Computed values

At the level of a mean-field microkinetic model on rev-vdW-DF2 (worse than guessing on published processes), NiSi deposited by thermal ALD on Ni/Si-terminated NiSi(111), Ni(iPr-amd)2 then SiH4 (doses: 10 Pa for 2 s then 100 Pa for 10 s, with 5 s purges, iPr-amd: N,N'-diisopropylacetamidinate) (remark: this model missed its lab check; growth from the precursor alone may be false; the precursor already loosens a ligand as it lands; the model has no sink for the precursor's carbon, so any that stays limits growth; no growth of NiSi, with solid SiC favoured; that may be false, as this functional puts deposition too far uphill; not yet steady) shows a net Ni growth per cycle (100 °C) of 0.0074 atoms/nm² and a net Si growth per cycle (100 °C) of 0.015 atoms/nm².
According to a mean-field microkinetic model on optB88-vdW//rev-vdW-DF2 (worse than guessing on published processes), thermal ALD of Ni on Ni(111) from Ni(tmeda)Cl2, then NH3 (doses: 10 Pa for 2 s then 100 Pa for 10 s, with 5 s purges, tmeda: tetramethylethylenediamine) (remark: this model missed its lab check; depends on steps whose barriers are unknown; the model has no sink for the precursor's carbon, so any that stays limits growth; saturation is unsure, as dense layers rebuild the surface; no growth of Ni, with solid Ni3N (which is unstable to its elements at 300 °C, and so stands for an impure film) favoured; that may be false, as this functional puts deposition too far uphill) has a net Ni growth per cycle (200 °C) of 0.00 atoms/nm².